DFT results

Q: What does RPBE//rev-vdW-DF2 give for the elementary step AlH(CH<sub>3</sub>)<sub>2</sub>* → Al(CH<sub>3</sub>)<sub>2</sub>* + H* on Al<sub>3</sub>Ti(110) (Al termination) with N(CH<sub>3</sub>)<sub>2</sub> pre-adsorbed at 3.6 per nm² (slab area 1.4 × 10⁻¹⁴ cm² per cell) (remark: the layer rearranges into a higher form than its reference, and a lower one may exist; any barrier to entering the layer is left out; only an estimate, as no saddle converged)?
A: The transition-state energy relative to the gas-phase reactant is 0.04 eV.

Task: estimate the PBEsol ΔSCF on r2SCAN+rVV10 geometries result for an I atom (bonded to Si of the surface) of reacted SiH2I2 (split into H2ISi (on N and Si) and I (on Si)) on clean (0001) surface of β-Si<sub>3</sub>N<sub>4</sub> (areal coverage of 0.67 per square nanometer) (remark: not checked against measurements; the surface is metastable, as it has a lower form; other products may be lower).
Answer: I 3d5/2 binding energy minus that of I bonded to Si in gaseous SiH<sub>2</sub>I<sub>2</sub> -1.18 eV

Task: estimate the optB88-vdW on rev-vdW-DF2 geometries result for an ordered monolayer of the thiol C4H10S (R-SH → RS* + ½ H2, R = butyl) on adsorbate-free TiC(100) (coverage 3.57 molecules nm⁻², 1 per surface cell) (remark: this kind of calculation missed its lab check; such changes were mostly too negative; noisy by about 0.05 eV).
Answer: work function change upon coating -1.72 eV

Q: What does DFT-HSE06 give for interstitial Pt in 1T-HfS2 (P-3m1) (with the pure elements as reservoirs) (remark: a lower state may be missing; a hybrid suits this metal reservoir poorly; not checked against measurements)?
A: The formation energy with the Fermi level at midgap is 0.60 eV, the stable charge state q at midgap E<sub>F</sub> is 0.00 e, the E<sub>f</sub>(q = +2, E<sub>F</sub> = E<sub>VBM</sub>) is -0.81 eV and the E<sub>f</sub>(q = 0, E<sub>F</sub> = E<sub>VBM</sub>) is 0.60 eV.